First-principles data

Task: estimate the r2SCAN+rVV10 result for the reaction O-H* + BCl3 → O-BCl2* + HCl on methylated a-SiO$_{2}$ slab modeling SiOCH, bearing 2.8 Si-CH$_{3}$ groups and 1.4 OH groups per nm² (lateral cell area: 1.45 nm²) (remark: one patch of a glass that a learned potential made; the slab may have a lower form).
Answer: length of the new B-O bond in the product 1.33 Å